compound & space group & case & functional & initial modulus of elasticity [GPa] \\
\hline
orthorhombic Ni$_{2}$Si & Pnma, #62 & Co$_{2}$Si-type phase, cell edges b < a < c, stretched along [001] with zero transverse and shear stresses & r2SCAN meta-GGA & 253 \\